Ba2WMoO8 (I-4) was studied in r2SCAN meta-GGA (remark: without LO-TO splitting), where its highest optical phonon frequency at Γ equals 939 cm⁻¹.
Within r²SCAN+rVV10, SrGe2F6 (C2/m) (remark: without LO-TO splitting) is found to have a highest optical phonon frequency at Γ of 547 cm⁻¹.
Within r2SCAN meta-GGA, Hg₂AgPO₄ (No. 55) (remark: without LO-TO splitting) is found to have a highest optical phonon frequency at Γ of 1034 cm⁻¹.
ZnSrGe₂O₆ (No. 15) was studied in r2SCAN meta-GGA (remark: has imaginary modes; without LO-TO splitting), where its highest optical phonon frequency at Γ equals 870 cm⁻¹.
Within r²SCAN+U, PuIn₂FeO₈ (No. 65) (remark: without LO-TO splitting) is found to have a highest optical phonon frequency at Γ of 723 cm⁻¹.
Within r2SCAN meta-GGA, Bi(TeO3)F (P21/m) (remark: has imaginary modes; without LO-TO splitting) is found to have a highest optical phonon frequency at Γ of 802 cm⁻¹.
La2O2(SeO4) (C2/c) was studied in r2SCAN meta-GGA (remark: without LO-TO splitting), where its highest optical phonon frequency at Γ equals 883 cm⁻¹.
Within r2SCAN meta-GGA, orthorhombic BeSiN2 (Pna21) (remark: without LO-TO splitting) is found to have a highest optical phonon frequency at Γ of 953 cm⁻¹.
PdRb₂Te₂ (No. 71) was studied in r²SCAN+rVV10 (remark: without LO-TO splitting), where its highest optical phonon frequency at Γ equals 196 cm⁻¹.
CsH₂PO₃ (No. 14) was studied in r2SCAN meta-GGA (remark: without LO-TO splitting), where its highest optical phonon frequency at Γ equals 3056 cm⁻¹.
TlSb(AsO4)2 (P-3) was studied in r2SCAN meta-GGA (remark: without LO-TO splitting), where its highest optical phonon frequency at Γ equals 966 cm⁻¹.
Mg4MnS5 (C2/m) was studied in r2SCAN meta-GGA (remark: without LO-TO splitting), where its highest optical phonon frequency at Γ equals 325 cm⁻¹.
MgAgAs-type NiErSb was studied in r2SCAN meta-GGA (remark: without LO-TO splitting), where its highest optical phonon frequency at Γ equals 180 cm⁻¹.
Ga₂CaBa₂P₄ (No. 12) was studied in r²SCAN+rVV10 (remark: without LO-TO splitting), where its highest optical phonon frequency at Γ equals 355 cm⁻¹.
VMnMg₁₄O₁₆ (No. 123) was studied in r²SCAN+U (remark: without LO-TO splitting), where its highest optical phonon frequency at Γ equals 635 cm⁻¹.
HgCdSe2 (P-4m2) was studied in r²SCAN+rVV10 (remark: without LO-TO splitting), where its highest optical phonon frequency at Γ equals 183 cm⁻¹.